DFT results

DD-RSH-CAM run on 4H-silicon carbide, substitutional strontium impurity at the carbon site (SrC), site 2a, first coordination shell 4 × Si, average site–Si distance 1.89 Å finished: nearest-neighbour Sr–Si distance, charge state +5 = 2.60 Å, off-centre displacement of the Sr atom at charge +5 = 0.39 Å, nearest-neighbour Sr–Si distance, charge state +4 = 2.54 Å, off-centre displacement of the Sr atom at charge +4 = 0.91 Å, nearest-neighbour Sr–Si distance, charge state +3 = 2.54 Å, off-centre displacement of the Sr atom at charge +3 = 0.92 Å